compound	space group	case	method	volume [Å³/atom]
BaZnS2	R-3m, no. 166	-	HSE06	37.0
Al2B2SbAs3	Cm, no. 8	-	MACE-MPA-0 (machine-learned potential)	19.7
BaSr2O3	Cmcm, no. 63	-	r²SCAN+D3(BJ)	17.9
PtSSe	P3m1, no. 156	P = 4 GPa	BEEF-vdW	19.1
Ag4Zn2InGa	Cmmm	-	rMS-RPBEl	17.0
AuSeCl	P-1, no. 2	-	r²SCAN+rVV10	26.2
In4BPSb4	R3m	-	HSE06	29.6
Fr2SnCl4	I4/mmm, no. 139	-	r2SCAN	39.1
Ag2Ga2STe3	P3m1	-	r²SCAN+D3(BJ)	27.0
InAl3AsP3	Amm2, no. 38	-	PET-MAD-S 1.6 (machine-learned potential)	22.3
Ga3P2Sb	I-4m2	at 6 GPa	PET-MAD-S 1.6+D3(BJ) (machine-learned potential)	20.9
ScAlN2	R3m, no. 160	P = 3 GPa	r2SCAN	12.2
ZrRh2	P6_3/mmc, no. 194	-	PBEsol	15.7
NaCeOsH6	F-43m	at 8 GPa	r2SCAN	9.6
CaBiSe3	C2/m, no. 12	-	PET-OMAD-S (machine-learned potential)	30.0
B2 RhAl	-	-	OFR2	13.1